r2SCAN+rVV10 predicts that beryllium-doped ZrO2 in the polar Pca2_1 phase, Be on 3.12% of cation sites with compensating V_O on 1.56% of O sites (clamped to the polar phase's (001) plane at +2% biaxial strain, in its own lowest orientation, one quasi-random Zr31BeO63 cell) (remark: not checked against measurements) has a computed band gap (counting any defect levels) of 4.03 eV.

RPBE-D3//r2SCAN+rVV10 gives O2 on H-terminated Ge(111), all top-layer Ge dangling bonds capped by H (coverage 0.80 per nm², reacted: O2H (with H from the surface, on Ge)) (remark: not checked against measurements; other products may be lower) a reactive chemisorption energy, gas-phase reference (negative = exothermic) of -1.39 eV.

HSE06 on r2SCAN+rVV10 geometries predicts that a 6-layer stack of BN in Ab Bc Ca Ab Ca Bc stacking (sites lettered from the bottom, anions in capitals) (remark: not checked against measurements) has an E_VBM(K) − E_vac (top side) of -6.506 eV, a proportion of the valence-band-edge state localised in layer 1 from the bottom of 100 %, a proportion of the valence-band-edge state localised in layer 2 from the bottom of 0.00 %, a proportion of the valence-band-edge state localised in layer 3 from the bottom of 0.00 %, a proportion of the valence-band-edge state localised in layer 4 from the bottom of 0.00 % and a proportion of the valence-band-edge state localised in layer 5 from the bottom of 0.00 %.

HSE06 on r2SCAN+rVV10 geometries gives a free-standing (110) slab of tetragonal (P42/nmc) ZrO2 with 6 cation layers (indexed on a 3.6 × 3.6 × 5.2 Å cell, with 1 × (3 O replaced by 2 N) on each face per 26 Å² cell) (remark: not checked against measurements; the bare film is only metastable; it may have no barrier to the lower form; only metastable) a substitution energy relative to the bare film per 3 O replaced with 2 N, with NH3 as reactant and H2O as product (negative if favourable) of 4.395 eV and an ionisation energy minus that of the adsorbate-free film (taken from the bulk valence band edge, mean of both sides) of 0.20 eV.

ωB97X-D3(BJ) gives the transition state of the gas-phase ligand exchange NbF5 + GeH4 → NbHF4 + GeH3F (singlet path) a distance between the Ge and F atoms of the bond being made of 2.01 Å and a Mayer's bond order for the nascent germanium-fluorine bond of 0.39.

r2SCAN + Kubo-Greenwood on PBEsol geometries gives anti-site disordering in cubic CoAl (Pm-3m) (long-range order parameter 0.91, where 1 is ordered and 0 random, begun with parallel moments, atoms at rest, averaged over directions, two spin channels in parallel) (remark: not checked against measurements; spin mixing could raise it; from only two cells; a cell was relaxed with other moments than it ended with; this functional tends to overestimate metals' moments) an electrical resistivity in the T → 0 limit of 108 uOhm cm.

harmonic transition-state theory on r2SCAN+rVV10//rev-vdW-DF2 predicts that the step Rh(acac)3* → Rh(CH3C(O)CHC(CH2)O)(acac)2* + H* on the (211) face of rhodium precovered by 0.6 CH3 adsorbates per nm² (1.78 nm² cell, acac: acetylacetonate) (remark: the same calculation in rev-vdW-DF2 missed its lab check on clean surfaces' barriers; the slab's lower magnetic state isn't used; may be too fast, as any rise to the separated fragments isn't counted) has a log10 of the forward rate constant in s⁻¹ at 200 °C of 10.8, a log10 of the forward rate constant in s⁻¹ at 300 °C of 10.9 and a log10 of the forward rate constant in s⁻¹ at 400 °C of 11.0.

RPBE on r2SCAN geometries predicts that amorphous Ti35Al15N50 with one added Ga atom (relaxed from the largest voids, mean over sites) (remark: not checked against measurements; a learned potential made the glass) has a solution energy with bulk gallium as the reference state of 1.64 eV.